Calculated properties

Within TPSS, cubic ordered Ba0.5Sr0.5HfO3 [Fm-3m] (remark: doubtful) is found to have a harmonic mean of the directional hole effective masses of 1.145 m_e.
Within DFT-PBEsol, monoclinic ordered ZrS0.5Se1.5 [C2] is found to have a harmonic mean of the directional hole effective masses of 2.410 m_e.
Within DFT-PBE, tetragonal ordered HfSn0.5Si0.5O4 [I-4m2] (+2.4% strain applied along the [110] axis) (remark: doubtful) is found to have a harmonic mean of the directional hole effective masses of 3.885 m_e.
Within DFT-PBEsol, trigonal CdPbSe2 [P3m1] (remark: doubtful) is found to have a harmonic mean of the directional hole effective masses of 0.596 m_e.
Within DFT (LDA), monoclinic Ga2YN3 [C2/c] is found to have a harmonic mean of the directional hole effective masses of 0.410 m_e.
monoclinic AlGaIn4P6 [Cm] was studied in r2SCAN+D3(BJ), where its harmonic mean of the directional hole effective masses equals 0.221 m_e.
trigonal In2O3 [P3_121] ((11-20)-plane biaxial strain: -0.5%) was studied in RPBE (remark: doubtful), where its harmonic mean of the directional hole effective masses equals 2.030 m_e.
Within DFT-PBE, Al6PAs3Sb2 [P3m1] (+0.8% biaxial strain in the (10-10) plane) (remark: doubtful: the gap is so narrow that the bands may be inverted) is found to have a harmonic mean of the directional hole effective masses of 0.252 m_e.
Within DFT-r2SCAN, rhombohedral CSn3O8 [R3m] is found to have a harmonic mean of the directional hole effective masses of 4.286 m_e.
trigonal Mo2TlScO8 [P-3m1] (-2.4% strain applied along the [0001] axis) was studied in DFT (LDA), where its harmonic mean of the directional hole effective masses equals 1.157 m_e.
trigonal ordered Mg0.75Hg0.25S [P3m1] was studied in DFT-r2SCAN, where its harmonic mean of the directional hole effective masses equals 0.518 m_e.
trigonal Mg2BaP2 [P-3m1] ((0001) biaxial strain, ε_∥ = +2.25%, ε_⊥ = 0) was studied in DFT-PBEsol, where its harmonic mean of the directional hole effective masses equals 0.364 m_e, its energy relative to the unstrained structure equals 9.637 meV/atom and its avg. in-plane stress (+ = tension) equals 2.714 GPa.
Within DFT-r2SCAN, monoclinic Na2H3CO4F [P2_1/m] ((010)-plane biaxial strain: +2%) (remark: doubtful) is found to have a harmonic mean of the directional hole effective masses of 6.476 m_e.
LiAuClI [Pmm2] was studied in PBE+D3 (remark: doubtful), where its harmonic mean of the directional hole effective masses equals 0.504 m_e.
Within DFT-PBE, rhombohedral Hf5SnN8 [R-3m] is found to have a harmonic mean of the directional hole effective masses of 0.632 m_e.
tetragonal Al2ScLaO6 [P4/mmm] (at the lattice parameters of LaYAl2O6) was studied in RPBE (remark: doubtful), where its harmonic mean of the directional hole effective masses equals 0.854 m_e.